HSE06 on r2SCAN geometries run on amorphous In-Ga-Zn oxide (In:Ga:Zn = 2:1:3), Zn atom (bonded to 5 O; 2.56 Å from the defect) at interstitial H (charge -1; as H on metal; nearest metals Zn at 1.7 Å, Zn at 1.7 Å, Zn at 2.6 Å, Zn at 2.7 Å and Zn at 3.0 Å) (remark: such values missed their lab check; a learned potential made the glass; usually not the lowest form at this charge; includes a lasting rearrangement of the glass) finished: ⁶⁷Zn quadrupolar coupling constant C_Q = 13.1 MHz
HSE06 on r2SCAN geometries run on amorphous In-Ga-Zn-O (In:Ga:Zn = 1:1:4), Zn atom (bonded to 4 O; 3.46 Å from the defect) at an O vacancy holding one H (charge +1; as H on metal; the missing O was bonded to 1 In and 2 Zn; nearest metals Zn at 1.7 Å, Zn at 1.7 Å, Zn at 2.8 Å, In at 3.0 Å and In at 3.3 Å) (remark: such values missed their lab check; a learned potential made the glass; includes a lasting rearrangement of the glass; the sign means little, as η is near 1) finished: ⁶⁷Zn quadrupolar coupling constant C_Q = -12.3 MHz